MgAl2O4 (amorphous), one Ne atom; rev-vdW-DF2 on r2SCAN+rVV10 geometries (remark: not checked against measurements; a learned potential made the glass); solution energy at the lowest site (from the free gas, negative if bound, median over 5 cells): 0.45 eV